First-principles data

Crystal & Space group & Case & Method & Remark & Result \\
\hline
Mg3ZnS4 & Pm-3m & -0.75% biaxial strain in the (001) plane & DFT-PBE & - & E$_{strain}$ 1.001 meV atom⁻¹; average in-plane stress (tensile positive) -1.198 GPa \\
VOBr & - & sheet, +1.5% biaxial strain in its plane & MACE-MPA-0 (machine-learned potential) & - & E$_{strain}$ 4.423 meV atom⁻¹; average in-plane stress σ$_{2D}$ (+ tensile, − compressive) 2.061 N/m \\
CdZn2S2Se & I-4m2 & +1% uniaxial strain along [100] & Stillinger-Weber (force field) & - & E$_{strain}$ 0.676 meV atom⁻¹; uniaxial normal stress (compression negative) 0.966 GPa \\
dimolybdenum nitride & No. 141 & -0.75% [100] uniaxial strain & MACE-MPA-0 (machine-learned potential) & - & E$_{strain}$ 1.033 meV atom⁻¹; uniaxial normal stress (compression negative) -3.629 GPa \\
CoNiSi$_2$ & No. 31 & biaxial ε$_∥$ = -2%, (100) plane & PET-OMat-S (machine-learned potential) & - & E$_{strain}$ 3.216 meV atom⁻¹; average in-plane stress (tensile positive) -1.882 GPa \\
Fe$_2$CoNi & No. 123 & biaxial ε$_∥$ = +1%, (001) plane & MACE-MPA-0 (machine-learned potential) & - & E$_{strain}$ 1.074 meV atom⁻¹; average in-plane stress (tensile positive) 1.533 GPa \\
orthorhombic NiGe & Pnma & +1.6% biaxial strain in the (010) plane, other dimensions held & DFT-PBE & doubtful & E$_{strain}$ 6.125 meV atom⁻¹ \\
tetragonal Ruddlesden-Popper Sr$_3$Hf$_2$O$_7$ & - & +1% [110] uniaxial strain & SevenNet-l3i5 (machine-learned potential) & - & E$_{strain}$ 0.853 meV atom⁻¹; uniaxial normal stress (compression negative) 1.826 GPa \\